First-principles data

4H-SiC (P63mc), Mg on Si's site next to interstitial H, on the quasi-cubic site of Si, net spin 1 μB at charge 0 and 0 μB at charge -1 | HISS (remark: such values missed their lab check) | vertical luminescence energy for conduction-band electron capture, initial defect charge 0 2.32 eV | vertical photoionization energy for electron emission from charge state -1 3.22 eV | vertical emission energy for radiative hole capture at charge state -1 0.47 eV | vertical hole photoionization energy of the defect in charge state 0 1.36 eV
diamond cubic Si (Fd-3m), In on Si's site next to interstitial O, net spin 0 μB at charge +1 and 1 μB at charge 0 | HISS (remark: such values missed their lab check) | vertical luminescence energy for conduction-band electron capture, initial defect charge +1 0.83 eV | vertical hole photoionization energy of the defect in charge state +1 0.59 eV
carbon (Fd-3m), S-vacancy complex (SC–VC), total magnetization (μB): 1 for q = -1, 0 for q = -2 | HISS (remark: such values missed their lab check) | vertical luminescence energy for conduction-band electron capture, initial defect charge -1 0.67 eV | vertical photoionization energy for electron emission from charge state -2 1.11 eV | vertical emission energy for radiative hole capture at charge state -2 4.91 eV | vertical hole photoionization energy of the defect in charge state -1 5.35 eV
IGZO (P2/m), F–F complex (F_{O}–F_{i}), no cation disorder, O site with first shell of 2 Ga + 2 Zn at mean distance 1.99 Å, net spin moment 1 μB in charge state +1 and 0 μB in charge state 0 | HSE06 (remark: such energies were too low in their lab check) | vertical luminescence energy for conduction-band electron capture, initial defect charge +1 0.93 eV | vertical hole photoionization energy of the defect in charge state +1 2.09 eV
monoclinic hafnium oxide, Ba–F complex (BaHf–FO), oxygen site having 3 hafnium neighbours, mean distance 2.08 Å, excess of spin-up over spin-down worth 1 μB at charge 0 and 0 μB at charge -1 | DD-r2SCAN (remark: one charge is never the lowest (negative U); such values missed their lab check) | vertical luminescence energy for conduction-band electron capture, initial defect charge 0 3.05 eV | vertical photoionization energy for electron emission from charge state -1 6.06 eV
rutile TiO2 (P42/mnm), Rh on Ti's site, net spin 1 μB at charge 0 and 0 μB at charge -1 | DD-r2SCAN (remark: depends on the cell's size; the host also self-traps holes; such values missed their lab check) | vertical emission energy for radiative hole capture at charge state -1 0.63 eV | vertical hole photoionization energy of the defect in charge state 0 1.96 eV
HZO (Pc), La atom occupying a Zr lattice site (LaZr), total magnetization (μB): 1 for q = 0, 0 for q = -1 | HSE06 (remark: the same atoms are lower as another defect; such energies were too low in their lab check) | vertical luminescence energy for conduction-band electron capture, initial defect charge 0 3.30 eV
β-silicon nitride (P6_3/m), vacancy–H complex (v_{Si}–H_{i}), M_tot = 0 μ_B at q = -1, M_tot = 1 μ_B at q = -2, metastable state at q = -2 | r2SCAN (remark: one charge is never the lowest (negative U); such energies were too low in their lab check) | vertical luminescence energy for conduction-band electron capture, initial defect charge -1 0.16 eV | vertical hole photoionization energy of the defect in charge state -1 4.82 eV
alpha-quartz germanium dioxide (P3_121), N atom occupying an O lattice site (NO), total magnetization (μB): 2 for q = +1, 1 for q = 0 | r2SCAN (remark: the same atoms are lower as another defect; such energies were too low in their lab check) | vertical luminescence energy for conduction-band electron capture, initial defect charge +1 2.07 eV | vertical hole photoionization energy of the defect in charge state +1 2.15 eV
alpha-Al2O3 (R-3c), F on O's site next to a vacancy of O, net spin 1 μB at charge +2 and 0 μB at charge +1 | DD-r2SCAN (remark: the pair isn't bound at some charges; such values missed their lab check) | vertical luminescence energy for conduction-band electron capture, initial defect charge +2 3.63 eV | vertical photoionization energy for electron emission from charge state +1 7.05 eV | vertical emission energy for radiative hole capture at charge state +1 3.10 eV | vertical hole photoionization energy of the defect in charge state +2 6.52 eV
monoclinic zirconia, Ti atom occupying a Zr lattice site (TiZr), total magnetization (μB): 0 for q = 0, 1 for q = -1 | r2SCAN (remark: the host also self-traps holes; such energies were too low in their lab check) | vertical emission energy for radiative hole capture at charge state -1 2.47 eV
wurtzite GaN (P63mc), Cd on Ga's site next to Cd on Ga's site, net spin 2 μB at charge 0 and 1 μB at charge -1 | HSE06 (remark: such energies were too low in their lab check) | vertical luminescence energy for conduction-band electron capture, initial defect charge 0 2.51 eV | vertical hole photoionization energy of the defect in charge state 0 0.70 eV
boron nitride (F-43m), missing B atom (VB), total magnetization (μB): 2 for q = -1, 1 for q = -2 | r2SCAN (remark: such energies were too low in their lab check) | vertical luminescence energy for conduction-band electron capture, initial defect charge -1 2.28 eV | vertical photoionization energy for electron emission from charge state -2 3.00 eV | vertical emission energy for radiative hole capture at charge state -2 1.99 eV | vertical hole photoionization energy of the defect in charge state -1 2.72 eV
wurtzite aluminum nitride (P6_3mc), P atom occupying a N lattice site (PN), total magnetization (μB): 0 for q = +4, 1 for q = +3 | HSE06 (remark: it has rearranged away from the named sites; the same atoms are lower as another defect; a lower electronic state was found; an unsure charge correction; such energies were too low in their lab check) | vertical luminescence energy for conduction-band electron capture, initial defect charge +4 2.89 eV | vertical hole photoionization energy of the defect in charge state +4 2.70 eV
antiferrodistortive strontium titanate, Os atom occupying a Ti lattice site (OsTi), total magnetization (μB): 0 for q = +4, 1 for q = +3 | DD-r2SCAN (remark: depends on the cell's size; may include a distortion of the host itself; such values missed their lab check) | vertical luminescence energy for conduction-band electron capture, initial defect charge +4 2.13 eV | vertical photoionization energy for electron emission from charge state +3 3.67 eV | vertical emission energy for radiative hole capture at charge state +3 0.08 eV | vertical hole photoionization energy of the defect in charge state +4 1.62 eV
β-gallium oxide, K atom occupying a Ga lattice site (KGa), Ga site, CN = 4 (O), d_avg = 1.84 Å, M = 4 μB (q = +2), 3 μB (q = +1), metastable at q = +1 | HSE06 (remark: the same atoms are lower as another defect; the spin is unsure; such energies were too low in their lab check) | vertical luminescence energy for conduction-band electron capture, initial defect charge +2 2.64 eV